Calculated properties

r2SCAN+rVV10 predicts that the band of the scissor of CH2 bonded to C and N (mixed with the antisymmetric deformation of CH3 bonded to C; antisymmetric deformation of CH3 bonded to N; 3 modes per cell) at the reacting site after the step O-H* + Hf(NEtMe)4 → O-Hf(NEtMe)3* + HNEtMe on dimerized Ge(100)-(2×1) slab with one Ge–OH and one Ge–H bond per dimer (all Ge–OH on the same side of the row) (cell area 1.3 nm²) (remark: the product may have lower forms) has an intensity-weighted mean harmonic frequency of 1494 cm-1 and a harmonic wavenumber after deuteration (H → D) of 1094 cm-1.
r2SCAN predicts that phosphorus on the silicon site neighboring boron on the silicon site (P_Si–B_Si) in quartz (silica) (P3221) (charge 0, C1 symmetry, local vibrational mode: the 6th highest of 6, in a phonon gap) (remark: its lab check passed, but had no case like this) has a harmonic vibrational wavenumber of 923 cm-1 and a harmonic wavenumber ν̃ after ¹¹B → ¹⁰B isotope substitution of the defect boron atom of 931 cm-1.
r2SCAN+rVV10 predicts that a gain peak (mostly the antisymmetric C-H stretch of CH3 bonded to C) in the infrared difference spectrum (after less before, reacting groups only, field normal to the surface, 20 cm-1 line width) of the step N-H* + Si(nPr)Cl3 → N-Si(nPr)Cl2* + HCl on β-Si3N4(0001) with surface densities of 6.0 nm⁻² for NH2 and 6.0 nm⁻² for NH (cell area 1.5 nm²) (remark: such values missed their lab check in r2SCAN+rVV10; the product may have lower forms) has an ω_harm of 3090 cm-1.
rev-vdW-DF2 predicts that the band of the bend of OH bonded to two Al (the 2nd highest in wavenumber of 3 such; one mode per cell) at the reacting site before the step O-H* + MoF6 → O-MoF5* + HF on hydroxylated α-Al2O3(0001), with 15.3 bridging OH per nm² (1.4 nm² cell) (remark: such values missed their lab check in r2SCAN+rVV10; less sure, as it couples to atoms that were held) has an ω_harm of 795 cm-1.
RPBE at r2SCAN's lattice gives the carbon self-interstitial (C_i) in 4H-silicon carbide (4H polytype, charge -1, Cs symmetry, local vibrational mode: the highest of 4, mainly a stretch of C-C) a harmonic vibrational wavenumber of 1302 cm-1.
r2SCAN+rVV10 predicts that the band of the symmetric Si-H stretch of SiH2 bonded to Cl and Si (one mode per cell) at the reacting site after the step SiH2Cl2(g) → SiH2Cl* + Cl* (at an adatom and the nearest rest atom (bare Si and bare Si)) on clean Si(111)-2×2 with adatoms (cell area 1.5 nm²) (remark: the product may have lower forms) has an ω_harm of 2200 cm-1, an anharmonic wavenumber estimated from a Morse potential of 2122 cm-1 and a harmonic wavenumber after deuteration (H → D) of 1573 cm-1.
RPBE at r2SCAN's lattice gives an interstitial hydrogen atom neighboring nitrogen on the oxygen site (H_i–N_O) in anatase (titanium dioxide) (charge 0, Cs symmetry, local vibrational mode: the highest of 2, mainly a stretch of N-H) a harmonic vibrational wavenumber of 3314 cm-1.
PBEsol at r2SCAN's lattice predicts that an interstitial hydrogen atom neighboring an interstitial fluorine atom (H_i–F_i) in InGaZnO4 (IGZO) (P2/m) (Ga and Zn ordered in rows, charge 0, C1 symmetry, local vibrational mode: the highest of 6, mainly a stretch of O-H) has a vibrational wavenumber in the harmonic approximation using a cell with 84 sites and a single k point of 3411 cm-1.
PBEsol gives the band of the umbrella of GeH3 bonded to Si (2 modes per cell) at the reacting site after the step Ge2H6(g) → GeH3* + GeH3* (at the two atoms of one dimer (bare Si and bare Si)) on otherwise H-covered Si0.25Ge0.75(001)-2×1 (2.5 nm² cell) (remark: the product may have lower forms) an intensity-weighted mean harmonic frequency of 734 cm-1.
ωB97X-D3(BJ) predicts that gaseous FeO2⁻ (sextet, anion of: iron dioxide) (remark: a ground state's spin is unsure) has an ω_1 (harmonic, 3 modes in ascending order) of 139 cm-1, an ω_2 (harmonic, 3 modes in ascending order) of 805 cm-1 and an ω_3 (harmonic, 3 modes in ascending order) of 881 cm-1.
RPBE at r2SCAN's lattice gives an interstitial hydrogen atom neighboring an interstitial hydrogen atom (H_i–H_i) in m-hafnium oxide (charge 0, C1 symmetry, local vibrational mode: the highest of 4, mainly a stretch of H-H) a harmonic vibrational wavenumber of 4204 cm-1.
RPBE predicts that an interstitial hydrogen atom (H_i) in 2H-molybdenum disulfide (P63/mmc) (2H polytype, at the measured lattice, charge +1, C3v symmetry, local vibrational mode: the 2nd highest of 2, a bend or wag of H across its bond to S, 2-fold degenerate) has a harmonic vibrational wavenumber of 500 cm-1.
HSE06 predicts that tantalum on the tungsten site neighboring nitrogen on the selenium site (Ta_W–N_Se) in 2H-tungsten diselenide (P63/mmc) (2H polytype, at the measured lattice, charge -1, Cs symmetry, local vibrational mode: the 3rd highest of 4) has a harmonic vibrational wavenumber of 546 cm-1.